DFT results

Task: estimate the DFT (r2SCAN) result for RbCoO2 (I-42d, no. 122).
Answer: avg. altermagnetic splitting ΔE_avg 0.006 eV and energy gain of the most stable altermagnetic configuration over the lowest non-altermagnetic one 132.6 meV per magnetic atom